Task: estimate the HSE06 result for wurtzite-derived Mg2SbN3.
Answer: theoretical band gap 2.73 eV

Q: What does r2SCAN give for MgPd2Al (Fm-3m)?
A: The magnetic moment is 0.00 μB per atom.